First-principles data

Calculations on a Ga atom (bonded to 4 O; to 5 O without the defect; 3.68 Å from the defect) at an O vacancy (charge 0; the missing O was bonded to 1 In, 1 Ga and 1 Zn; nearest metals Zn at 1.6 Å, Ga at 1.6 Å, In at 2.2 Å, Ga at 3.2 Å and Ga at 3.7 Å) in amorphous indium gallium zinc oxide with an atomic ratio of In:Ga:Zn = 3:2:1 with LAK on r²SCAN geometries (remark: such values missed their lab check; a learned potential made the glass; the sign means little, as η is near 1) yield a ⁷¹Ga quadrupole coupling constant (C_Q) of 23.5 MHz.
Calculations on Al,W co-doped antipolar orthorhombic Pbca HfO2 with 12.5% Al and 6.25% W on the cation sites (σ = 0, single SQS configuration, Hf26Al4W2O64) with r2SCAN (remark: not checked against measurements) yield a pseudocubic short-axis length of 4.960 Å, an intermediate axis length of the pseudocubic unit cell of 5.020 Å and a largest pseudocubic lattice parameter of 5.183 Å.
Calculations on a single Ti adatom on Cu(110) under 3% of biaxial compression with r²SCAN+rVV10 (remark: this method missed its lab check on metal adatoms; one such structure, met by chance) yield an adsorption energy from the free atom, once it has entered or rearranged the surface of -4.072 eV.
Calculations on near-surface B diffusion into the Al-terminated NiAl(100) slab (1.5 B/nm², most stable surface site → most stable subsurface site within the top 2.15 Å) with BEEF-vdW + harmonic transition-state theory on rescaled rev-vdW-DF2 geometries and vibrations (remark: not checked against measurements; the saddle leads to a state with a displaced host atom) yield a common logarithm of the first-order rate constant (s⁻¹) at 200 °C of -11.1, a common logarithm of the first-order rate constant (s⁻¹) at 300 °C of -6.8 and a common logarithm of the first-order rate constant (s⁻¹) at 400 °C of -3.9.
With r²SCAN+rVV10, we obtain for tantalum cluster (n = 5) on a monolayer MoSe2 support (most favorable lying-down configuration) (remark: the flat form isn't level) a r_min(Ta-Ta) within the cluster of 2.50 Å, a shortest bond length to surface Se of 2.49 Å, a sum of the Bader charges of the cluster atoms of 2.12 e, a net Hirshfeld spin moment of the cluster of 1.8 μB and an E_adh, frozen free-cluster reference (positive = bound) of 6.03 eV.
Calculations on gaseous CuCp(py) (name: (cyclopentadienyl)(pyridine)copper) with binary-encounter-Bethe (BEB) theory on G0W0 levels//ωB97X-D3(BJ) (remark: not checked against measurements) yield a total ionisation cross section σ_ion for 50 eV electrons of 27.9 Å², a total ionisation cross section σ_ion for 70 eV electrons of 29.9 Å², a total ionisation cross section σ_ion for 100 eV electrons of 29.7 Å², a total ionisation cross section σ_ion for 200 eV electrons of 24.6 Å², a total ionisation cross section σ_ion for 500 eV electrons of 15.3 Å² and a total ionisation cross section σ_ion for 1000 eV electrons of 9.50 Å².
Calculations on a free-standing 0.69 nm thick (100) film of NbAs (I41md) (4 atomic layers, with 2.4 F atoms/nm² adsorbed in an ordered layer on the top face) with r2SCAN yield a perpendicular offset Δz of F above the highest-lying atom of the film of 1.00 Å and a minimum distance between adsorbed F and its nearest Nb neighbor of 2.29 Å.
Calculations on an In atom (bonded to 6 O; 3.65 Å from the defect) at an O vacancy (charge +2; the missing O was bonded to 3 In; nearest metals In at 2.3 Å, In at 2.4 Å, In at 2.8 Å, In at 3.6 Å and In at 3.6 Å) in amorphous In-Ga-Zn oxide (In:Ga:Zn = 4:1:1) with r2SCAN (remark: not checked against measurements; a learned potential made the glass; includes a lasting rearrangement of the glass; without the cell's charged background, about 0.2 eV higher per unit of positive charge; with the core hole its sign may differ) yield an initial-state In 1s core-level binding energy shift relative to the In average in the defect-free film of -0.05 eV and an initial-state In 1s core-level binding energy shift relative to the same atom in the defect-free structure of 0.28 eV.